Calculated properties

| crystal | functional | remark | Em of the Al vacancy along [1-10] [eV] | Em of the Al vacancy along [11-1] [eV] | Al self-interstitial Em ∥ [1-10] [eV] | Al self-interstitial Em ∥ [11-1] [eV] |
|---|---|---|---|---|---|---|
| Al self-diffusion along the Σ3 (112)[1-10] symmetric tilt grain boundary in fcc Al | r²SCAN | this method missed its lab check | 0.40 | 0.48 | 0.37 | 0.39 |